Calculated properties

| compound | space group | method | mean interatomic distance between nickel and its 10 nearest neighbouring atoms [Å] | mean interatomic distance between ruthenium and its 10 nearest neighbouring atoms [Å] |
|---|---|---|---|---|
| Ca4Zn2Ni3Ru | Cm | DFT-r2SCAN | 2.816 | 2.823 |